Calculated properties

| Crystal | Space group | Method | Remark | Mixing energy relative to Pb and Al in the Fm-3m structure [meV/atom] |
|---|---|---|---|---|
| AlPb | P4/mmm, no. 123 | EAM (force field) | doubtful: the cell and its end members may not have kept one structure | 234.5 |